crystal; case; theory; remark; E(solute at its most stable site on either fracture surface) − E(solute on a substitutional site in bulk Cu) [eV]
Ti segregated at the Σ5 (310)[001] symmetric tilt grain boundary in fcc Cu; one solute atom per 0.81 nm²; DFT (r2SCAN); not checked against measurements; -0.20